{"compound": "Si2H6* → SiH3SiH2* + H* on Mo(110) precovered with 4.5 N(CH3)2/nm²", "system": "slab area 1.12 × 10⁻¹⁴ cm² per cell", "method": "rev-vdW-DF2", "remark": "not checked against measurements; it may split as it lands; the layer rearranges into a higher form than its reference, and a lower one may exist; an adsorbed state may be short-lived", "energy of reaction with all species adsorbed separately [eV]": -1.82}
{"compound": "bare Ru(0001)", "system": "reaction Hthd → thd* + H* (by O-H scission; Hthd = 2,2,6,6-tetramethyl-3,5-heptanedione (enol)), 1.57 nm² cell", "method": "r2SCAN+rVV10", "remark": "not checked against measurements", "energy change from isolated reactants to adsorbed products, surface annealed [eV]": -3.04}
{"compound": "dried amorphous SiO2, with strained, exposed Si and 1.4 free OH per nm²", "system": "reaction SiCl4 → SiCl3* + Cl*, 1.45 nm² cell", "method": "rev-vdW-DF2//r2SCAN+rVV10", "remark": "not checked against measurements; one patch of a glass that a learned potential made; the slab has a lower form", "reaction energy to the adsorbed products, relative to the separated reactants [eV]": -2.94}